Calculated properties

indium gallium oxide (amorphous, 2 In per 1 Ga), O atom (bonded to 2 In and 1 Ga; 3.88 Å from the defect) at interstitial H (charge +1; as a hydroxyl; nearest metals In at 2.5 Å, In at 2.5 Å, In at 2.6 Å, In at 2.9 Å and Ga at 3.0 Å)
functional: HSE06 on r2SCAN geometries
remark: such values missed their lab check; a learned potential made the glass
¹⁷O quadrupolar coupling constant C_Q: 5.73 MHz